DFT results

When H interstitial in amorphous In-Ga-Zn-O (In:Ga:Zn = 4:2:3) (q = -1, H–Ga = 1.62 Å, H–Zn = 1.81 Å, nearest O at 2.53 Å from H) is calculated with r2SCAN (remark: a learned potential made the glass; this method's wavenumbers just missed their lab check), the highest harmonic wavenumber of H is 1803 cm-1 and the Bader charge of H is -0.48 e.